A15 trivanadium silicide by optB86b-vdW → density of states within about 0.2 eV of the Fermi level 1.518 states/eV per atom
α-titanium by LDA (remark: doubtful) → density of states within about 0.2 eV of the Fermi level 1.136 states/eV per atom
Zr3Hf (space group #221) by r²SCAN → density of states within about 0.2 eV of the Fermi level 1.397 states/eV per atom, mean Fermi velocity 4.497 10⁵ m/s, Drude plasma energy (mean over directions) 6.096 eV, resistivity times mean free path, ρλ (mean over directions) 6.694 10⁻¹⁶ Ω m²
rock-salt lanthanum monotelluride (space group #225) by LDA (VWN) → density of states within about 0.2 eV of the Fermi level 0.700 states/eV per atom, mean Fermi velocity 6.315 10⁵ m/s
MoP (space group P-6m2), -0.5% uniaxial strain along [11-20] by GGA-PBE → density of states within about 0.2 eV of the Fermi level 0.401 states/eV per atom, mean Fermi velocity 6.070 10⁵ m/s, Drude plasma energy (mean over directions) 5.411 eV, resistivity times mean free path, ρλ (mean over directions) 11.27 10⁻¹⁶ Ω m², energy relative to the unstrained cell 0.307 meV/atom, uniaxial stress, positive in tension -1.389 GPa
B1 hafnium(III) nitride, external pressure of 12 GPa by GGA-PBE → density of states within about 0.2 eV of the Fermi level 0.293 states/eV per atom, mean Fermi velocity 11.29 10⁵ m/s
RhCuAl2 (space group #225) by GGA-PBE → density of states within about 0.2 eV of the Fermi level 0.361 states/eV per atom, mean Fermi velocity 8.385 10⁵ m/s, shear modulus (Hill average) 48.37 GPa, Young's modulus (Hill average) 131.3 GPa, elastic constant C11 176.3 GPa, elastic constant C12 142.1 GPa
RuCu2Al (space group Fm-3m), on the lattice of ZrCu2Al by PW91 → density of states within about 0.2 eV of the Fermi level 0.738 states/eV per atom, mean Fermi velocity 3.298 10⁵ m/s
TiWMoAl5 (space group #123) by GGA-PBEsol → density of states within about 0.2 eV of the Fermi level 0.720 states/eV per atom, shear modulus (Hill average) 57.27 GPa, Young's modulus (Hill average) 151.8 GPa, elastic constant C11 190.7 GPa, elastic constant C12 157.0 GPa, elastic constant C13 101.3 GPa
full-Heusler HfNi2Sn by WC → density of states within about 0.2 eV of the Fermi level 0.523 states/eV per atom, mean Fermi velocity 4.020 10⁵ m/s
TaTiGe2Si2 (space group #22), using the HfTiGe2Si2 cell parameters by GGA-PBEsol → density of states within about 0.2 eV of the Fermi level 0.318 states/eV per atom, Drude plasma energy (mean over directions) 4.235 eV, resistivity times mean free path, ρλ (mean over directions) 18.90 10⁻¹⁶ Ω m²
ScPd2Sn (space group #225), using the YPd2Sn cell parameters by WC → density of states within about 0.2 eV of the Fermi level 0.523 states/eV per atom, mean Fermi velocity 4.910 10⁵ m/s
Al2BSb3 (space group #156) by LDA → density of states within about 0.2 eV of the Fermi level 0.036 states/eV per atom
TaGa3 (space group #221) by LDA → density of states within about 0.2 eV of the Fermi level 0.626 states/eV per atom
molybdenum diboride (MoB2) (space group #191), using the VB2 cell parameters by optB86b-vdW → density of states within about 0.2 eV of the Fermi level 0.409 states/eV per atom, mean Fermi velocity 7.385 10⁵ m/s, Drude plasma energy (mean over directions) 9.048 eV, Drude plasma energy (in the basal plane) 8.573 eV, Drude plasma energy (along c) 9.930 eV, resistivity times mean free path, ρλ (mean over directions) 4.873 10⁻¹⁶ Ω m²
TaWMo2 (space group Fm-3m) by GGA-PBE → density of states within about 0.2 eV of the Fermi level 0.466 states/eV per atom
antiperovskite Ni3CdC, using the Ni3CdN cell parameters by LDA → density of states within about 0.2 eV of the Fermi level 0.802 states/eV per atom, largest spin moment on one atom 0.000 μB
ZrTaC2 (space group P4/nmm) by GGA-PBEsol → density of states within about 0.2 eV of the Fermi level 0.236 states/eV per atom
Nb2ZrC (space group #194), using the Nb2InC cell parameters by GGA-PBE → density of states within about 0.2 eV of the Fermi level 1.042 states/eV per atom
CaIn2 (space group #194) by GGA-PBEsol → density of states within about 0.2 eV of the Fermi level 0.169 states/eV per atom, Drude plasma energy (mean over directions) 2.482 eV, Drude plasma energy (in the basal plane) 2.768 eV, Drude plasma energy (along c) 1.774 eV, resistivity times mean free path, ρλ (mean over directions) 51.96 10⁻¹⁶ Ω m², resistivity times mean free path, ρλ (in the basal plane) 42.51 10⁻¹⁶ Ω m²
LaNi2Si2 (space group #139) by GGA-PBEsol → density of states within about 0.2 eV of the Fermi level 0.764 states/eV per atom, Drude plasma energy (mean over directions) 4.581 eV, Drude plasma energy (in the basal plane) 4.236 eV, Drude plasma energy (along c) 5.204 eV, resistivity times mean free path, ρλ (mean over directions) 11.30 10⁻¹⁶ Ω m², resistivity times mean free path, ρλ (in the basal plane) 12.13 10⁻¹⁶ Ω m²
TiCuAl (space group I4mm) by GGA-PBE → density of states within about 0.2 eV of the Fermi level 0.710 states/eV per atom, mean Fermi velocity 2.964 10⁵ m/s
TiMoCo6 (space group #187) by BLYP → density of states within about 0.2 eV of the Fermi level 0.923 states/eV per atom
InAlNSb (space group #160) by r2SCAN+SOC → density of states within about 0.2 eV of the Fermi level 0.161 states/eV per atom